DFT results

Within AM05+U, Mg2CuF8 (space group C2/m, no. 12) is found to have a total magnetic moment per atom of 0.1 μ_B/atom. Within r²SCAN, Li3Cu2O4 (space group C2/m, no. 12) is found to have a total magnetic moment per atom of 0.1 μ_B/atom. Within TASK, a sheet of Mg2VBr6 (space group C2/m, no. 12) (1 layer) is found to have a total magnetic moment per atom of 0.3 μ_B/atom. Within HSE06, the SrMnGe (100) surface (space group P4/nmm, no. 129) (6.0 Å film) is found to have a total magnetic moment per atom of 1.1 μ_B/atom. Within GAM, KNaEuNbO5 (space group P4/nmm) is found to have a total magnetic moment per atom of 0.7 μ_B/atom. the AmCl3 (10-10) surface (space group P63/m, no. 176) (12.7 Å film) was studied in GAM, where its total magnetic moment per atom equals 1.5 μ_B/atom. Within r2SCAN+D3(BJ)-ATM, KRb2TiCl6 (space group R-3, no. 148) is found to have a total magnetic moment per atom of 0.1 μ_B/atom. Sr3PbCu2O6 (space group C2) was studied in vdW-DF-cx, where its total magnetic moment per atom equals 0.0 μ_B/atom. Within r²SCAN, the Ca2Ru3O8 (110) surface (space group C2/m, no. 12) (5.0 Å film) is found to have a total magnetic moment per atom of 0.2 μ_B/atom. Within LDA, Cr2Rh3Pt4 (space group C2/m, no. 12) (remark: not the ground state) is found to have a total magnetic moment per atom of 0.4 μ_B/atom. Ta3V2S8 (space group C2/m, no. 12) was studied in HSE06, where its total magnetic moment per atom equals 0.2 μ_B/atom. Within WC, Ni6AgBi (space group P4/mmm) (remark: doubtful) is found to have a total magnetic moment per atom of 0.1 μ_B/atom.